Simulation summary

At the WC level, Cd5Be3S7Te [Cm] shows a harmonic mean of the directional hole effective masses of 0.490 m₀.
At the r2SCAN+SOC level, C6Cl2N4S2 [P21/c] (P = 6 GPa) shows a harmonic mean of the directional hole effective masses of 2.396 m₀.
According to PBEsol, SrO2 [Pnma] (+0.5% equibiaxial strain in (010)) (remark: doubtful) has a harmonic mean of the directional hole effective masses of 1.548 m₀.
According to r2SCAN, Cu2ZnCdGa2S6 [P1] (+2.4% equibiaxial strain in (001)) has a harmonic mean of the directional hole effective masses of 0.494 m₀ and a half-trace of the in-plane stress tensor (compression negative) of 3.475 GPa.
According to rVV10, CO2 [P42/mnm] (at 2 GPa) (remark: doubtful: two programs disagree under rVV10) has a harmonic mean of the directional hole effective masses of 2.387 m₀.
At the HLE16 level, Rb2HgSnSe4 [I-42m] (with the lattice vectors of K2HgSnSe4) shows a harmonic mean of the directional hole effective masses of 1.132 m₀.
According to LDA, alpha-CF4 [C2/c] (P = 3 GPa) (remark: doubtful) has a harmonic mean of the directional hole effective masses of 6.820 m₀.
According to SCAN, LaNbO4 [I41/amd] (with the lattice vectors of LuNbO4) (remark: doubtful) has a harmonic mean of the directional hole effective masses of 1.553 m₀.
At the r2SCAN+D3(BJ) level, HfTi2S6 [C2/m] (with the lattice vectors of HfZr2S6) shows a harmonic mean of the directional hole effective masses of 0.803 m₀.
At the PBEsol level, CaAl2S4 [I422] (uniaxial strain ε = -1.6% along [100]) (remark: doubtful) shows a harmonic mean of the directional hole effective masses of 1.072 m₀.
According to GLLB-SC, RhC6N6H3 [P-31m] (+1.2% equibiaxial strain in (0001)) has a harmonic mean of the directional hole effective masses of 3.009 m₀.
According to SG4, As2S7 [P-1] has a harmonic mean of the directional hole effective masses of 1.171 m₀.